Calculated properties

formula	space group	method	remark	electron band mass [m₀]
Zn3S2Te	#119	TASK	-	0.22
InGeO3	#162	HSE	-	0.26
Sr4OSe3	#166	optPBE-vdW	-	0.43
LiYSSe	R3m	MS1	-	0.48
KAsS2	#164	GGA-PBEsol	-	0.21
Pb4SSe2Te	R3m	r2SCAN+SOC	-	0.41
Sc2MgO4 (scandium magnesium oxide)	#160	DFT-LDA	-	0.78
TiMnRhSi (titanium manganese rhodium silicide)	#216	HSEsol	-	0.50
Li2Al2Se3Te	#5	rMGGAC	-	0.40
Mg2Cd2ZnTe5 (magnesium cadmium zinc telluride)	#119	r²SCAN	-	0.14
Cu2GaBSe4	#82	TASK	-	0.17
CaAl2Se4 (calcium aluminum selenide)	#82	r2SCAN+D3(BJ)	-	0.28
Be2Cd2HgS5	R3m	GGA-PBEsol	-	0.16
La4C4SO3	Cm	r²SCAN	doubtful	1.88
AgCuCdSnS4	I-4	r2SCAN+rVV10	-	0.08
BeZnGe2As4	#82	GGA-PBEsol	-	0.20
MgCdNb2S7	C2	MS1	-	0.55
TiSiO4	P63mc	r²SCAN	-	2.95
SrMgHgN2	I4mm	HSE12s	-	0.56
CdSc2O4	P-42m	MS2	-	0.47
BeCdZn3Se5 (beryllium cadmium zinc selenide)	#44	r²SCAN	-	0.15
ScInAl2O6	P-3m1	r²SCAN	-	0.46
CsKGaInCl6	#146	GGA-PBEsol	-	0.38
YAlCO	#166	SOGGA11	-	0.41
Rb2NaP	P63/mmc	GGA-PBEsol	-	0.12
Ag2GeCdCl6	#146	MS1	-	0.81
Ag2AlF5 (silver aluminum fluoride)	#71	DFT-LDA	-	0.54
Cs2TeSOF4	Cm	OFR2	-	1.02
Bi3SbSe2Te4	#160	r2SCAN+D3(BJ)	-	0.17
Ga2ZnGeO6	R3	optB86b-vdW	-	0.22
AuAgF6 (gold silver fluoride)	#149	r2SCAN-L	-	1.30
Ag2HgSiS2Se2	C2	rev-vdW-DF2	-	0.18